First-principles data

DFT-r2SCAN run on LaRhPdSnAs (P4/nmm) finished: Bader volume averaged over La sites = 22.2 Å³, Bader volume averaged over Rh sites = 19.2 Å³, Bader volume averaged over Pd sites = 22.0 Å³, Bader volume averaged over Sn sites = 22.4 Å³, Bader volume averaged over As sites = 18.4 Å³
DFT-r2SCAN run on CsTe2O6 (R-3m, no. 166) finished: Bader volume averaged over Cs sites = 35.6 Å³, Bader volume averaged over Te sites = 9.6 Å³, Bader volume averaged over O sites = 14.5 Å³